With r2SCAN, we obtain for La4PtAu2Pb in Cm an average distance between Au and its 9 nearest neighbours of 3.204 Å and an average distance between Pt and its 9 nearest neighbours of 3.205 Å. Calculations on the (010) surface of TiMoAl2 in Imm2 (6.3 Å film) with mBEEF (remark: doubtful: it includes the strain energy of another functional's geometry) yield a specific surface energy of 1.95 J/m^2. With r²SCAN+rVV10, we obtain for CrMoCN in P3m1 a DOS near E<sub>F</sub> (about ±0.2 eV) of 0.488 states/eV per atom and an avg. Fermi velocity v<sub>F</sub> of 4.184 10⁵ m/s. With LDA, we obtain for ordered K<sub>0.75</sub>Rb<sub>0.25</sub>Cl<sub>2</sub>F in #139 (remark: doubtful: it includes the strain energy of another functional's geometry) a formation enthalpy of -1.72 eV per atom. Calculations on HfPdSi<sub>2</sub> (010) in #26 (7.0 Å film) with PBEsol yield a specific surface energy of 2.61 J/m^2. With PBEsol+D3(BJ), we obtain for MgGa<sub>2</sub> (110) in #139 (10.7 Å film) a computed bandgap energy of 0.00 eV. Calculations on Ga3P2As in R3 with r2SCAN yield a lattice constant a of 6.738 Å and a unit cell dimension c of 19.25 Å. With HSE06, we obtain for Nb<sub>2</sub>CoIr<sub>5</sub> in #139 a DOS near E<sub>F</sub> (about ±0.4 eV) of 0.281 states/eV per atom and a formation energy referenced to the Pm-3m phases of NbIr<sub>3</sub> and NbCo<sub>3</sub> of 11.93 meV atom⁻¹. Calculations on the point defect Cd<sub>Al</sub> in full-Heusler MnCo<sub>2</sub>Al (1 in 8) with r²SCAN+rVV10 yield a DOS near E<sub>F</sub> (about ±0.4 eV) of 0.716 states/eV per atom, a spin polarization near the Fermi level of 1.17 %, a net spin magnetization integrated over the cell of 36.89 Bohr magnetons and a highest spin magnetic moment among all atomic sites of 3.065 Bohr magnetons. With PET-OMAD-S (machine-learned potential), we obtain for Ca<sub>2</sub>CuGe<sub>2</sub> (010) in #12 (8.6 Å film) a specific surface energy of 0.99 J/m^2. Calculations on Mg<sub>2</sub>GaSbN<sub>4</sub> in #26 with HSE06 yield a hole effective mass m<sub>h</sub>* harmonically averaged over directions of 1.380 mₑ. Calculations on ZrCoSi (001) in #62 (14.1 Å film) with SG4 (remark: doubtful: it includes the strain energy of another functional's geometry) yield a specific surface energy of 2.86 J/m^2. With r²SCAN+D3(BJ), we obtain for W<sub>3</sub>VSe<sub>5</sub>Te<sub>3</sub> in #6 a volume per atom of 22.4 Å³ per atom. With r2SCAN, we obtain for Mn<sub>4</sub>FeGe<sub>3</sub> in #162 a lattice constant a of 7.195 Å and a unit cell dimension c of 4.952 Å. Calculations on the point defect Se<sub>As</sub> (site 4 of 7) in ordered InP<sub>0.125</sub>As<sub>0.875</sub> in #8 (1 in 21) with HSE06 (remark: doubtful: it includes the strain energy of another functional's geometry) yield an energy of substitution of 0.26 eV. Calculations on ScNiSi<sub>3</sub> (100) in #65 (3.8 Å film) with HSE06 (remark: doubtful: it includes the strain energy of another functional's geometry) yield a specific surface energy of 1.64 J/m^2. Calculations on KScSe<sub>2</sub> (11-20) in #164 (13.7 Å film) with LDA yield an EA of 3.20 eV. Calculations on the point defect Pb<sub>In</sub> in InFeF<sub>3</sub> in #221 (1 in 8) with PBEsol yield an energy of substitution of 0.69 eV. With r²SCAN+SOC, we obtain for the point defect Ca<sub>La</sub> in MgLaPd<sub>2</sub>Ga in #119 (1 in 5) a DOS near E<sub>F</sub> (about ±0.4 eV) of 0.521 states/eV per atom. With r²SCAN+D3(BJ), we obtain for MgOsO<sub>4</sub> in #65 a formation enthalpy of -1.75 eV per atom. Calculations on ordered Cu<sub>2</sub>GeSTe<sub>0.5</sub>Se<sub>1.5</sub> in #1 with PET-OMat-S (machine-learned potential) yield a shear sound speed (polycrystalline) of 2.131 km/s and an elastic-constant Debye temperature T<sub>D</sub> of 254.0 K. Calculations on the point defect Nb<sub>Ta</sub> (8-fold site) in TaMo in #139 (1 in 16) with PBEsol yield an energy of substitution of 0.08 eV. With MS-B86bl, we obtain for V<sub>3</sub>Cr in #123 a DOS near E<sub>F</sub> (about ±0.4 eV) of 1.382 states/eV per atom. Calculations on the point defect Ni<sub>Au</sub> in LaAu<sub>2</sub>Ge<sub>2</sub> in #139 (1 in 10) with HSE06 yield an energy of substitution of -0.19 eV. Calculations on the point defect Mn<sub>Cu</sub> in Sr<sub>2</sub>Cu<sub>2</sub>CoO<sub>2</sub>Se<sub>2</sub> in #139 (1 in 8) with r2SCAN yield a DOS near E<sub>F</sub> (about ±0.4 eV) of 0.096 states/eV per atom, a spin polarization near the Fermi level of -69.98 %, a net spin magnetization integrated over the cell of 12.12 Bohr magnetons and a highest spin magnetic moment among all atomic sites of 4.195 Bohr magnetons. Calculations on the point defect Si<sub>Sn</sub> (next to 3 Au and 1 Sb) in Au<sub>2</sub>Sn<sub>2</sub>Sb in #36 (1 in 12) with HSE06 yield a DOS near E<sub>F</sub> (about ±0.4 eV) of 0.336 states/eV per atom. Calculations on CsHSe in P21/m with N12-SX yield a computed bandgap energy of 3.64 eV. With WC, we obtain for the point defect Ag<sub>Ge</sub> in α-germanium monotelluride (1 in 16) a computed maximum bandgap in the neighbourhood of the Fermi energy of 0.459 eV and a computed HOMO-LUMO gap of 0.000 eV. As measured, undoped GeTe (R3m) has an optical gap of 0.8 eV (crystalline, approximate absorption edge, probably Burstein-shifted above the true gap). Calculations on Pd<sub>3</sub>Ni<sub>2</sub> (110) in #15 (8.2 Å film) with PBEsol yield a specific surface energy of 2.06 J/m^2. With optB88-vdW, we obtain for the point defect Ca<sub>Te</sub> in β-tellurium(VI) oxide (1 in 8) a net spin magnetization integrated over the cell of 4 Bohr magnetons and a highest spin magnetic moment among all atomic sites of 0.364 Bohr magnetons. Calculations on Pd<sub>2</sub>NiSn<sub>4</sub> in #166 with MACE-MPA-0 (machine-learned potential) yield a formation enthalpy of -0.35 eV per atom. With PET-OMat-S (machine-learned potential), we obtain for Au substituting for Pd in ScPd in Pm-3m (1 in 16) an energy of substitution of 0.19 eV.